First-principles data

Crystal; Symmetry; Case; Method; Remark; Result
KSrHf2O6; P4/mmm; -; HSE06 hybrid DFT; -; lowest optical phonon at the zone centre (negative if imaginary) 41.84 cm⁻¹
ordered GeS0.2Se0.6Te0.2; R3m, rhombohedral; at a pressure of 1.5 GPa; MACE-MPA-0 (machine-learned potential); doubtful: this method may have relaxed the cell to another structure than the given one; lowest optical phonon at the zone centre (negative if imaginary) -43.18 cm⁻¹
Hg2ZnSe3; P3m1, trigonal; at a pressure of 4 GPa; SOGGA; -; lowest optical phonon at the zone centre (negative if imaginary) 11.09 cm⁻¹
CaY2Al9; R-3m, rhombohedral; -; DFT (PBEsol); -; "lowest optical phonon at the zone centre (negative if imaginary) 108.9 cm⁻¹; resistivity from phonons at 300 K (in the basal plane) 32.14 μΩ cm; resistivity from phonons at 300 K (along c) 40.66 μΩ cm; electron-phonon coupling constant λ 0.351; electrons' mean free path at 300 K 6.640 nm"
SrTi2Ir3; P4/mmm, tetragonal; -; DFT (PBEsol); -; lowest optical phonon at the zone centre (negative if imaginary) 63.67 cm⁻¹
In6Sb3Te2Se; C2/m, monoclinic; -; HSE06 hybrid DFT; -; lowest optical phonon at the zone centre (negative if imaginary) -32.38 cm⁻¹
ordered Zn2NBr0.5I0.5; R-3m, rhombohedral; -; PET-MAD-S 1.6 (machine-learned potential); -; lowest optical phonon at the zone centre (negative if imaginary) -42.42 cm⁻¹
C2H3AgClN; P2_1/m, monoclinic; at a pressure of 4.5 GPa; PET-OMat-S+D3(BJ) (machine-learned potential); -; lowest optical phonon at the zone centre (negative if imaginary) 42.04 cm⁻¹